{"compound": "In", "space_group": "I4/mmm", "system": "neutral In vacancy, 27-atom cell, from the pure elements", "measured": "In (I4/mmm): vacancy formation energy = 0.55 eV (monovacancy, trapping model analysis, positron annihilation)", "method": "MACE-MPA-0 (machine-learned potential)", "remark": "doubtful", "defect formation energy [eV]": 0.36}
{"compound": "SnGeO4", "space_group": "Pnc2", "method": "SevenNet-0 (machine-learned potential)", "energy of mixing from SnO2 and GeO2 in the Pbcn structure [meV/atom]": 31.35}
{"compound": "HfTiSi2O8", "space_group": "Cmmm", "system": "V_O[0] (next to 1 Hf, 1 O and 2 Si), 24-atom cell, from the pure elements", "method": "SevenNet-l3i5 (machine-learned potential)", "defect formation energy [eV]": 4.30}
{"compound": "Al2Te3", "space_group": "R3", "system": "V_Te[0] (site 3 of 4), 30-atom cell, Al-rich", "method": "SevenNet-0+D3(BJ) (machine-learned potential)", "defect formation energy [eV]": 1.73}